DFT results

DFT-LDA run on rhombohedral C2 Ca1 O6 Sn1 [R-3] finished: elastic tensor component C13 = 73.41 GPa, elastic tensor component C33 = 79.61 GPa, elastic tensor component C44 = 30.17 GPa, Hill-averaged Poisson ratio = 0.365, longitudinal wave velocity of the polycrystalline aggregate = 5.721 km s⁻¹, aggregate shear-wave velocity VS = 2.636 km s⁻¹